collision-limit rate theory on ωB97M-V//ωB97X-D3(BJ) predicts that TaH₂I₃ + BH₃ → TaH₃I₂ + BH₂I (gas-phase ligand exchange) (remark: not checked against measurements; no saddle was found, and the real rate may be far lower; the pair may be trapped as a complex) has a log10 of an upper bound on the reaction probability per collision (100 °C, high-pressure limit) of -8.5, a log10 of an upper bound on the reaction probability per collision (200 °C, high-pressure limit) of -6.3, a log10 of an upper bound on the reaction probability per collision (300 °C, high-pressure limit) of -4.9 and a log10 of an upper bound on the reaction probability per collision (400 °C, high-pressure limit) of -3.9.